Simulation summary

crystal	case	functional	remark	quadrupole coupling C_Q of ¹⁷O [MHz]
a-InGaO (In:Ga = 2:1)	O atom (bonded to 3 In and 1 Ga at 1.91 to 2.47 Å), defect-free, quenched sample 6	LAK on r2SCAN geometries	such values missed their lab check; a learned potential made the glass	1.94